First-principles data

With ωB97X-D3(BJ), we obtain for gaseous Ru(allyl)2⁻ (doublet, anion of: bis(allyl)ruthenium) a zero-point energy correction of 3.783 eV.